We ran r2SCAN+rVV10 on rock salt ZnO with Ca on 41.7% of the cation sites (stress-free, one quasi-random Zn28Ca20O48 cell) and found that its mean Bader charge on Zn atoms is 1.28 e, its mean Bader charge on Ca atoms is 1.52 e and its mean Bader charge on O atoms is -1.38 e.